## Si occupying one C site near the interface between (11̄00)-oriented 4H-SiC and its SiO₂ overlayer, in 4H-SiC, 5.6 Å from interface 2, site coordinated by 4 Si
TASK results
remark: one site in one model; the same calculation in HSE06 missed its lab check
(+1/0) charge transition level above the VBM of 4H-SiC: 0.13 eV